Crystal; Theory; Remark; Result
the reaction Rh(CH2CHCH2)2* + O* → Rh(CH2CHCH2)(CH2CHCH)* + OH* on Rh(100); harmonic transition-state theory on optB88-vdW//rev-vdW-DF2; the same calculation in rev-vdW-DF2 missed its lab check on barriers; "log10(kf/s⁻¹) at 200 °C, per site at unit coverages 3.5; log10(kf/s⁻¹) at 300 °C, per site at unit coverages 5.1; log10(kf/s⁻¹) at 400 °C, per site at unit coverages 6.2; log10 of the backward rate constant in site⁻¹ s⁻¹ at 300 °C and unit coverages 2.8"
dissociation of adsorbed CH₂N into adsorbed CH₂ and N on Mo/Si-terminated tetragonal MoSi₂(110); harmonic transition-state theory on RPBE//rev-vdW-DF2; -; "log10 of the forward rate constant in s⁻¹ at 200 °C -0.9; log10 of the forward rate constant in s⁻¹ at 300 °C 1.6; log10 of the forward rate constant in s⁻¹ at 400 °C 3.4; log10 of the backward rate constant in site⁻¹ s⁻¹ at 300 °C and unit coverages -2.1"